## Co migration along the Ti-terminated Ir(111)/TiN(111) coincidence interface, 16:13 surface unit cells, twist angle 13.9°, in-plane strain in TiN of 0.8% and 0.8%
PBEsol results
remark: the same calculation in r2SCAN missed its lab check; an idealized interface
migration energy of the Co–vacancy pair on Ir sites along [1̄01]: 2.76 eV
migration energy of the Co–vacancy pair on Ir sites along [12̄1]: 2.76 eV